Simulation summary

Formula & Symmetry & Method & Bulk modulus [GPa] \\
\hline
Ti$_2$CuSi$_4$ & Cmcm, no. 63 & r2SCAN & 139 \\